{"formula": "Al₃P₂N", "case": "2D sheet", "xc": "HSE06@PBE", "computed bandgap [eV]": 2.71}
{"formula": "InFe₃O₆", "sg": "R3", "case": "+2% biaxial strain in the (0001) plane, other dimensions held", "xc": "PBEsol", "net magnetization [μB/atom]": 0.50}
{"formula": "SnSi₅C₆", "sg": "P3m1", "case": "at 6 GPa", "xc": "GFN1-xTB (tight binding)", "volume per atom [A^3/atom]": 11.3}
{"formula": "HgZnS2", "sg": "P63mc", "case": "+2.25% uniaxial strain along [1-100], other dimensions held", "xc": "r2SCAN", "electron effective mass [m_0]": 0.10}